{"compound": "wurtzite GaN", "space_group": "P63mc", "system": "Ge on Ga's site next to Sc on Ga's site, charge +1, atom: Ge with 4 N at 1.86 to 1.89 Å, part of the defect", "method": "HSE06 ΔSCF on r²SCAN geometries", "remark": "such values missed their lab check", "Ge 2p BE shift referenced to the germanium-on-gallium defect with charge +1 [eV]": -0.06}
{"compound": "GeO2/Ge(001) interface", "system": "Ge atom (bonded to 4 O at 1.72 to 1.74 Å; 4.9 Å into the amorphous GeO2 from the interface) in a stack", "method": "HSE06 ΔSCF", "remark": "atoms' shifts narrowly missed their lab check; one small model of the interface; includes this model's interface dipole", "Ge 2p CLS vs. mean BE inside the Ge [eV]": 2.23}
{"compound": "SiO2 on relaxed Si0.25Ge0.75(001)", "system": "Ge atom (bonded to 1 Si at 2.50 Å and 2 Ge at 2.54 to 2.56 Å; 0.0 Å from the defect's centre; 0.1 Å into the Si0.25Ge0.75 from the interface) at a Ge dangling bond (backed by two Ge and one Si) (charge -1; 0.1 Å into the Si0.25Ge0.75 from the interface) in a stack", "method": "PBEsol ΔSCF on HSE06 geometries", "remark": "atoms' shifts narrowly missed their lab check; one small model of the interface; the alloy is an ordered stand-in", "Ge 2p core-level shift relative to the same atom in the defect-free structure [eV]": -1.18, "initial-state contribution to the Ge 2p core-level shift relative to the same atom without the defect [eV]": -1.15, "final-state contribution to the Ge 2p core-level shift relative to the same atom without the defect [eV]": -0.03}
{"compound": "coherently strained Si0.5Ge0.5 on (001) silicon", "system": "Ge atom (bonded to 3 Si at 2.40 to 2.47 Å; 2.1 Å from the defect's centre; 2.0 Å into the Si0.5Ge0.5 from the interface) at a Si vacancy (charge -1; spin moment 1 μB; 0.7 Å into the Si0.5Ge0.5 from the interface) in a stack", "method": "HSE06 ΔSCF", "remark": "atoms' shifts narrowly missed their lab check; one small model of the interface; the mean of any spin-split line; includes a move of the unpaired electrons, which photoemission may not show", "Ge 2p core-level shift relative to the same atom in the defect-free structure [eV]": -0.84}
{"compound": "diamond-cubic Ge", "space_group": "Fd-3m", "system": "As on Ge's site next to a vacancy of Ge, at the measured lattice, charge -1, atom: Ge with 3 Ge at 2.50 to 2.51 Å, 2.0 Å from the defect", "method": "PBEsol ΔSCF on r²SCAN geometries", "remark": "such values missed their lab check; the ground state's spin is unsure; one k-point can split like atoms by about 0.3 eV", "Ge 2p core-level shift relative to the perfect crystal [eV]": -0.82}
{"compound": "SiO2-capped Si0.5Ge0.5(001) pseudomorphically strained to silicon", "system": "Ge atom (bonded to 2 Si at 2.41 to 2.58 Å and 2 Ge at 2.45 to 2.46 Å; 4.2 Å from the defect's centre; 7.7 Å into the Si0.5Ge0.5 from the other interface) at interstitial H (charge -1; 7.9 Å into the Si0.5Ge0.5 from the interface) in a stack", "method": "r²SCAN ΔSCF on HSE06 geometries", "remark": "atoms' shifts narrowly missed their lab check; one small model of the interface; the alloy is an ordered stand-in", "shift in the germanium 2p core-electron binding energy from its mean inside the pristine Si0.5Ge0.5 [eV]": -0.69}
{"compound": "rutile GeO2", "space_group": "P42/mnm", "system": "Ga on Ge's site next to a vacancy of O, charge -1, atom: Ge with 5 O at 1.91 to 1.95 Å, 1.8 Å from the defect", "method": "r²SCAN ΔSCF", "remark": "such values missed their lab check", "Ge 2p core-level shift relative to the perfect crystal [eV]": -1.08, "Ge 2p initial-state CLS vs. defect-free bulk [eV]": -0.49, "final-state term of the Ge 2p CLS (referenced to the defect-free bulk) [eV]": -0.59}